DFT results

Sc₂GaC (P6₃/mmc), (10-11) face; r2SCAN meta-GGA; specific surface energy 1.24 J m⁻²
NbMo₆ (R-3m), (01-18) face; r2SCAN meta-GGA; specific surface energy 3.30 J m⁻²